Simulation summary

monoclinic Ge$_{2}$P$_{2}$S$_{6}$ (#7)
functional: r2SCAN+rVV10
mean on site force constant (Ge): 88 N/m
mean on site force constant (P): 373 N/m
mean on site force constant (S): 148 N/m